Simulation summary

According to r²SCAN, the (103) surface of LaAu4In2 (I4/mmm) has a γ_surf of 0.80 J/m^2. According to r2SCAN+rVV10, BiSb7Te12 (C2/m) has a crystallographic density Dx of 6.50 g/cm³, an energy relative to competing phases of -3 meV per atom and a crystal binding energy relative to isolated atoms of 2.76 eV atom⁻¹.